First-principles data

RbLaW2O8 (space group C2/m), Cl substituting for O (site 4 of 5), 1 in 16 by DD-RSH-CAM -> calculated gap between the highest occupied and lowest unoccupied levels 3.786 eV, total spin magnetic moment of the cell 1 μB
triclinic RbSeO4F (space group P-1, triclinic) by r²SCAN -> effective mass of electrons 2.83 m0
orthorhombic La2HfO5 (space group Cmcm, orthorhombic), neutral H interstitial, 48 atoms/cell by r²SCAN -> maximum displacement of a host atom from its unrelaxed position 0.910 angstrom
monoclinic MoSi2O6 (space group C2/c, monoclinic), (001) surface, 4.9 Å thick film by HSE06 -> electron affinity χ 3.77 eV
orthorhombic Cu2HgSiS2Se2 (space group Fmm2, orthorhombic), (110) surface, 11.1 Å thick film by r²SCAN -> specific surface energy 0.54 J/m^2
hexagonal CaNiSi2 (space group P63/mmc, hexagonal), (11-20) surface, 7.7 Å thick film by r²SCAN -> work function Φ 3.96 eV
monoclinic ordered Cd0.5Zn0.5Se0.75Te0.25 (space group Pm, monoclinic), neutral Cd-on-Te antisite (next to 1 Cd and 3 Zn), 32-atom supercell, elemental reference states by vdW-DF-C09 (remark: doubtful: it includes the strain energy of another functional's geometry) -> E_f 3.11 eV
InGa5TeS5 (space group Cm) by rev-vdW-DF2 -> hole conductivity effective mass (directional harmonic mean) 0.351 m0